{"formula": "Pd3AgCoIn", "sg": "P3m1", "xc": "PBEsol", "calculated density [g/cm^3]": 10.92, "mean nearest-neighbour distance [angstrom]": 2.646, "a [angstrom]": 4.404, "lattice constant c [angstrom]": 5.441, "average distance from the Co site to its 14 nearest neighbors [angstrom]": 2.877}
{"formula": "MoP2", "sg": "P63/mmc", "xc": "PBE", "calculated density [g/cm^3]": 5.277, "mean nearest-neighbour distance [angstrom]": 2.252, "a [angstrom]": 3.364, "lattice constant c [angstrom]": 10.14, "average distance from the Mo site to its 6 nearest neighbors [angstrom]": 2.425}